Simulation summary

HSE06 hybrid DFT gives the magnesium zinc selenide MgZnSe2 [P-4m2] (2 GPa) a computed band gap of 3.06 eV.